Calculated properties

Compound & Space group & Functional & V/N [Å3/atom] \\
\hline
monoclinic HgGa$_2$Te$_2$Cl$_4$ & No. 10 & optB86b-vdW & 30 \\